Computed values

monoclinic zirconium oxide (space group P2_1/c), native O interstitial complexed with a Ge-for-Zr substitution (O_{i}–Ge_{Zr}), lowest-energy configuration for each charge state | DD-r2SCAN (remark: not checked against measurements) | relaxation volume (charge state +1, electron reservoir at the VBM): 0.5 Å³ | relaxation volume at charge +1, Fermi level at the bottom of the conduction band: 0.8 Å³
Cl/Ru(0001) with 11.9 Cl atoms nm⁻² adsorbed on the originally clean surface, reaction HCl(g) → Cl(surface) + 1/2 H2(g), surface area of 0.76 nm² per cell | RPBE//r2SCAN+rVV10 (remark: r2SCAN+rVV10 missed its lab check) | cumulative average reaction energy up to this coverage, starting from zero: -0.28 eV
borophosphosilicate glass (BPSG) with 3 B and 2 P atoms per 14 Si atoms (Si28B6P4O75 cell), reaction Si-O + H2O → Si-OH + H-O of one molecule with one Si-O bond, single reaction site picked for a low TS: breaking bond 1.62 Å, first shell of attacked Si 4 O, first shell of leaving O 2 Si, angle at leaving atom 144° | transition-state theory on r2SCAN+rVV10 (remark: not checked against measurements; the glass is a bond-switching model; may be several orders of magnitude too high; no tunnelling or back reaction) | common logarithm of the rate constant in s⁻¹ at T = 25 °C, given a molecule neighboring the bond: -2.1 | decadic logarithm of the rate in s⁻¹, normalised per bond, with the dissolved molecules in equilibrium with 1 bar of gas at 25 °C: -2.2
m-HfO2 (space group P21/c) with uncompensated oxygen vacancies at 3.12% of oxygen sites, sharing the in-plane lattice of the polar phase's (001) film at +2% biaxial strain, in the orientation where its own energy is lowest, Hf32O62 computational cell | r2SCAN+rVV10 (remark: not checked against measurements) | direction-averaged clamped-strain static permittivity: 17.5 | clamped out-of-plane static permittivity, with the long and twofold axes both in the film plane: 20.0 | ⟨ε∞⟩: 4.98 | smallest principal component of the clamped static dielectric tensor: 14.7 | ε2^S (static, ε1^S ≤ ε2^S ≤ ε3^S, principal values): 17.8 | largest principal static dielectric constant at fixed strain: 20.1